{"compound": "CsAu₃Ga₂", "space_group": "Pnma, orthorhombic", "system": "(100) face", "method": "r²SCAN", "surface energy per unit area [J/m2]": 0.48}
{"compound": "ZnTe", "space_group": "F-43m", "method": "NEVPT2", "Co(II) ⁴T1(F) d–d band energy [eV]": 0.739, "d–d excitation energy to the ⁴T_1(P) state of Co(II) [eV]": 2.29}
{"compound": "yttrium orthoscandate", "space_group": "Ibca, orthorhombic", "method": "r²SCAN", "elastic shear modulus [GPa]": 74, "Young modulus [GPa]": 192}
{"compound": "Fe2Rh5Ge", "space_group": "Pbam", "system": "(041) surface", "method": "r²SCAN", "surface energy per unit area [J/m2]": 2.05}
{"compound": "cubic lanthanum titanium trioxide", "space_group": "Pm3̄m, cubic", "method": "r2SCAN+rVV10", "elastic shear modulus [GPa]": 73, "Young modulus [GPa]": 196}
{"compound": "Na3AlP2", "space_group": "Ibam", "system": "(010) surface", "method": "r2SCAN+rVV10", "E_vac − E_CBM (semilocal DFT) [eV]": 1.01, "ionization energy (IE) calculated with a semilocal XC functional [eV]": 2.87}
{"compound": "ZrNiGa", "space_group": "P-62m", "method": "r²SCAN", "elastic shear modulus [GPa]": 84, "Young modulus [GPa]": 214}
{"compound": "ordered Hf₀.₇₅Zr₀.₂₅O₂", "space_group": "I4̄2m, tetragonal", "system": "neutral V_O center, in the oxygen-rich limit", "method": "r²SCAN", "formation energy [eV]": 6.35}
{"compound": "Ba₅Ag₆", "space_group": "Cmmm, orthorhombic", "method": "r²SCAN", "calculated Eg [eV]": 0.00}
{"compound": "CdZn₄Te₄S", "space_group": "Imm2, orthorhombic", "method": "DD-RSH-CAM with spin-orbit coupling", "calculated difference between the lowest direct and fundamental band gaps (E_dir − Eg) in DD-RSH-CAM [eV]": 0.00}
{"compound": "CdZn4Te5", "space_group": "I-4", "method": "r2SCAN+rVV10", "calculated Eg [eV]": 1.67}
{"compound": "LiTaO₂", "space_group": "P6₃/mmc, hexagonal", "method": "r²SCAN", "density [g/cm³]": 9.63, "E_hull (compound itself excluded from the hull) [meV atom⁻¹]": -28, "cohesive energy (E_coh) [eV/atom]": 6.39}